LC-ωPBE-D3(BJ)/SMD//B3LYP-D4 predicts that the cleavage of the Ti-O bond in Ti(OSiH₃)₂(OH)-OSiH₃ (a model cluster for Ti silicate) by aqueous HCl (3 further explicit waters, etchant at 1 mol/L, its parts already together, a path on which the metal first binds the new group) (remark: this method missed its lab check; the metal has fewer neighbors than in many solids, so may react far more easily than its film; the metal may hold too few waters; ωB97M-V's barriers on metals are below measured ones; forms with a further bridge, which can be much lower, were left out) has a Gibbs energy barrier at 25 °C (largest rise from the reactants or any minimum reached first, even off the path) of 50.3 kJ/mol and a log10 of the Eyring rate per bond in s⁻¹ (25 °C, 1 mol/L of preassociated etchant) of 4.0.

binary-encounter-Bethe (BEB) theory on G0W0 levels//ωB97X-D3(BJ) predicts that gaseous Mn2(CO)10 (name: dimanganese decacarbonyl) (remark: not checked against measurements) has a total electron-impact ionization cross section at 50 eV of 32.1 Å², a total electron-impact ionization cross section at 70 eV of 36.2 Å², a total electron-impact ionization cross section at 100 eV of 37.4 Å², a total electron-impact ionization cross section at 200 eV of 32.6 Å², a total electron-impact ionization cross section at 500 eV of 20.8 Å² and a total electron-impact ionization cross section at 1000 eV of 13.0 Å².

r²SCAN predicts that vacancy-assisted Fe migration in cubic intermetallic OsAl (space group Pm3̄m, #221) (on Os's site, paired with a vacancy of Os) (remark: not checked against measurements; an upper bound; activation energies built on it missed their lab check) has a migration barrier (in all three dimensions) of 2.90 eV and a top of the highest hop in which the guest moves (above the lowest guest-vacancy pair) of 2.24 eV.

r2SCAN+rVV10 predicts that a C atom (in C4H10Al; bonded to 3 H and C; one of 2 alike) of reacted AlEt3 (split into C4H10Al (on Hf and O) and C2H5 (on Hf)) on bare monoclinic HfO2(001) (coverage 0.95 per nm²) (remark: the surface is metastable, as it has a lower form; other products may be lower) has a shortest bond length C-H of 1.09 Å, a longest bond length C-H of 1.10 Å, a bond length C-C of 1.54 Å and a height above the adsorbate-free surface's top heavy atom of 2.7 Å.

ωB97X-D3(BJ) gives the gas-phase protolysis Hf(CH3O)4 + N2H4 → Hf(NH2NH)(CH3O)3 + CH3OH a Hf-N distance (new bond in the first product) of 2.06 Å, a Hf-N Mayer bond order (new bond in the first product) of 1.16, a Hirshfeld charge on the Hf in the first product of 0.79 e, a H-O distance (new bond in the second product) of 0.96 Å and a H-O Mayer bond order (new bond in the second product) of 0.98.

harmonic transition-state theory on r2SCAN+rVV10//rev-vdW-DF2 predicts that the reaction SiH3CH3* → CH3* + SiH3* on Si-terminated NbSi2(10-12) precovered with 16.3 F per nm² (1.53 nm² cell) (remark: the same calculation in rev-vdW-DF2 missed its lab check on clean surfaces' barriers; the surface itself rearranges; it may split as it lands; the layer has a lower arrangement that the search missed; the layer rearranges into a higher form than its reference, and a lower one may exist; may include a further rebuilding of the surface; a lower path, on which other bonds change too, may exist) has a log10 of the forward rate constant in s⁻¹ (200 °C) of -41.8, a log10 of the forward rate constant in s⁻¹ (300 °C) of -32.5 and a log10 of the forward rate constant in s⁻¹ (400 °C) of -26.0.

r2SCAN on HSE06 geometries predicts that S on Ge's site next to a vacancy of Ge in diamond-cubic Ge (space group Fd-3m) (at the measured lattice, charge -1, spin 1/2, about Cs symmetry, nucleus: S with 3 Ge at 2.41 Å, part of the defect, 3.84 Å from the atom with the most spin) (remark: probably depends on the cell's size; sensitive to the k-mesh; the isotropic part lacks core polarization) has an isotropic ³³S hyperfine coupling a of 0.49 MHz and an axial ³³S hyperfine coupling b (A∥ = a + 2b) of 0.38 MHz.

HSE06 on r2SCAN geometries gives an O atom (bonded to 1 In and 2 Ga at 1.81 to 2.20 Å) in non-crystalline In-Ga oxide of metal composition In:Ga = 1:5 (defect-free, quenched sample 8) (remark: such values missed their lab check; a learned potential made the glass) a quadrupole coupling C_Q of ¹⁷O of 5.21 MHz.

HSE06 gives the complex formed by a Nb atom occupying a Zr lattice site and an O vacancy defect in m-ZrO₂ (charge +2, spin 1/2, on the O site with 3 Zr at a mean 2.09 Å, about C1 symmetry, nucleus: O with 2 Zr at 2.04 to 2.15 Å and 1 Nb at 2.10 Å, 2.1 Å from the atom with the most spin) an isotropic ¹⁷O hyperfine coupling a of 3.43 MHz, an axial ¹⁷O hyperfine coupling b (A∥ = a + 2b) of -3.87 MHz, a quadrupole coupling eQVzz/h of ¹⁷O of 2.26 MHz, a field-gradient asymmetry η of 0.89 and a net spin on the atom (in its Voronoi cell) of 0.039 electrons.

HSE06 (partly with r2SCAN force constants) + T-matrix gives Ir on In's site in bixbyite In2O3 (space group Ia-3) (S6-symmetric In site, charge +1, 1 unpaired electron) (remark: not checked against measurements; the defect's scattering is probably a little low; a charged defect's resonance can depend on the cell's size; leaves out scattering by the defect's spin or reorientation) a lowest resonant phonon-scattering frequency (sharp or broad, from the scattering phase shifts) of 3.8 THz.

PBEsol on HSE06 geometries gives the complex formed by a substitutional Ge impurity and the C self-interstitial in diamond (C) (charge +1, spin 1/2, about C1 symmetry, nucleus: Ge with 4 C at 1.78 to 1.82 Å, part of the defect, 2.38 Å from the atom with the most spin) (remark: the isotropic part lacks core polarization) an isotropic ⁷³Ge hyperfine coupling a of -0.23 MHz and an axial ⁷³Ge hyperfine coupling b (A∥ = a + 2b) of -0.15 MHz.

r2SCAN on r2SCAN+rVV10 geometries gives a C atom (bonded to 2 H, N and C; one of 4 alike) of intact adsorbed Hf(NEtMe)4 on Ir(111) (clean surface) (coverage 0.63 per nm²) (remark: a charge-transfer final state, so the main line may lie higher) a Bader charge of C (with the core hole, counting its charge) of -0.73 e and an adsorbate's gain of Bader electrons with the core hole (which overstates the charge transfer) of 0.53.

rev-vdW-DF2//r2SCAN+rVV10 gives SiMe3Cl adsorbed on Si(111), with one F on each top Si atom (coverage 0.87 per nm², intact) (remark: not checked against measurements; an idealized termination) an adsorption energy (negative if bound) of -0.25 eV.

HSE06 gives a Ga atom occupying a Sb lattice site in monoclinic BiSbTe₃ (space group P2/m, #10) (an ordered alloy) (remark: a further charge may be stable; a charge may not be stable; this method missed its lab check) a highest stable charge of 0.00 e.

LAK on r2SCAN geometries gives a Ga atom (bonded to 5 O; 2.59 Å from the defect) at interstitial H (charge -1; as a hydroxyl; nearest metals Ga at 2.4 Å, Ga at 2.4 Å, Ga at 2.6 Å, Ga at 2.6 Å and Ga at 2.6 Å) in Ga₂O₃ (amorphous) (remark: such values missed their lab check; a learned potential made the glass; metals trap two of the electrons; includes a lasting rearrangement of the glass) a quadrupole coupling C_Q of ⁷¹Ga of 14.9 MHz.

r2SCAN+rVV10 predicts that an α-In2Se3-type monolayer of AlInSSe2 (Se-Al-S-In-Se from the bottom) (relaxed from a polar start, fourfold metal below and sixfold above) (remark: not checked against measurements) has a Al-S distance (Al with 4 neighbors) of 2.17 Å, a Al-Se distance (Al with 4 neighbors) of 2.47 Å, a In-Se distance (In with 6 neighbors) of 2.62 Å and a In-S distance (In with 6 neighbors) of 2.77 Å.

r2SCAN on HSE06 geometries gives a Ru atom occupying a Sn lattice site in rutile SnO₂ (charge 0, spin 1, about D2h symmetry) a net spin on all the O atoms of 0.51 electrons, a net spin on all the Ru atoms of 1.49 electrons and a net spin on all the Sn atoms of 0.00 electrons.

detailed balance with unit sticking on optB88-vdW//rev-vdW-DF2 predicts that the SiH₃OC(CF₃)(CHC(CF₃)(O)) adsorbate on Rh(100) (remark: the same calculation in rev-vdW-DF2 missed its lab check on binding energies; some starts fell apart, so it may be short-lived) has a log10 of the desorption rate constant in s⁻¹ (200 °C) of -9.7, a log10 of the desorption rate constant in s⁻¹ (300 °C) of -4.6 and a log10 of the desorption rate constant in s⁻¹ (400 °C) of -1.0.

r2SCAN+rVV10//rev-vdW-DF2 gives adsorbed AlI₂ on the Al/Cu-terminated (001) facet of the η2 phase of CuAl (lattice parameters a > c > b) (remark: the same calculation in rev-vdW-DF2 missed its lab check; some starts fell apart, so it may be short-lived) a formation energy (against Al(s), HI(g) and H2(g)) of -3.50 eV.

rev-vdW-DF2 predicts that the band of the umbrella of CH3 bonded to N (mixed with the antisymmetric deformation of CH3 bonded to N; 10 modes per cell) at the reacting site after the step Ta(NMe2)5 → Ta(NMe2)4* + NMe2* on Ru(0001) (clean) (1.0 nm² cell) (remark: not checked against measurements; the product may have lower forms) has an infrared intensity (per cell, field normal to the surface) of 4.2 km/mol.

r²SCAN gives a Ga atom (with a share of the trapped electrons; neighbours O at 1.91, 1.94, 1.96 and 2.05 Å; nearest metal Zn at 2.59 Å; 1.55 Å from the defect) at an O vacancy (charge 0; the missing O was bonded to 2 Ga and 1 Zn; nearest metals Zn at 1.5 Å, Ga at 1.6 Å, Ga at 1.8 Å, Ga at 3.1 Å and Ga at 3.3 Å) in non-crystalline Ga-Zn oxide of metal composition Ga:Zn = 2:1 (remark: a learned potential made the glass) a gain of s electrons in the atom's sphere (relative to the same atom without the defect) of 0.06.

r²SCAN gives Sc:HfO₂ in the antipolar Pbca phase, 6.25 cation% Sc, with compensating V_O on 1.56% of O sites (clamped to the polar phase's (111) plane at -2% biaxial strain, in its own lowest orientation, one quasi-random Hf30Sc2O63 cell) (remark: not checked against measurements) an energy relative to the polar Pca21 film of -21.6 meV per formula unit.

harmonic transition-state theory on RPBE//rev-vdW-DF2 predicts that dissociation of adsorbed MoO₂Br₂ into MoO₂Br* and Br* on Si-terminated MoSi₂(112) (tetragonal phase) bearing 6.5 CH₃ per nm² (1.24 nm² cell) (remark: the surface itself rearranges; the layer rearranges into a higher form than its reference, and a lower one may exist; it may split as it lands; the layer has a lower arrangement that the search missed; the saddle has no imaginary mode on a rigid slab; may include a further rebuilding of the surface; may be too fast, as any rise to the separated fragments isn't counted; the reactant is unbound in this method, so this means little) has a log10 of the forward rate constant in s⁻¹ (200 °C) of 8.3, a log10 of the forward rate constant in s⁻¹ (300 °C) of 9.1 and a log10 of the forward rate constant in s⁻¹ (400 °C) of 9.6.

rev-vdW-DF2 on r2SCAN+rVV10 geometries gives the reaction Si-O + H2O → Si-OH + H-O of one molecule with one Si-O bond in amorphous phase of TiSi₂O₆ (lowest found in a search over such bonds) (remark: barely checked against measurements; a learned potential made the glass; probably about 0.2 eV too low, to judge by coupled cluster on molecules; the search is unsure in glasses with a metal; the attacked bond doesn't fully break) a transition-state energy (relative to the free gas and the empty glass) of -0.13 eV.